First-principles data

amorphous InGaZnO$_4$, H atom (neighbours Ga at 1.62 Å (which has 2 O), Zn at 1.75 Å (4 O); nearest O at 2.21 and 2.47 Å) at an O vacancy holding one H (charge -1; as H on metal; the missing O was bonded to 1 In, 1 Ga and 1 Zn; nearest metals In at 1.5 Å, Ga at 1.6 Å, Ga at 2.6 Å, Ga at 3.5 Å and Ga at 3.6 Å) by r2SCAN (remark: such values missed their lab check, which had only other elements; a learned potential made the glass; the structure isn't a minimum in HSE06; metals trap two of the electrons, and in HSE06 such forms are almost never as stable as charge +1) → electric quadrupole coupling constant C_Q of the ²H nucleus 0.077 MHz, EFG tensor asymmetry 0.33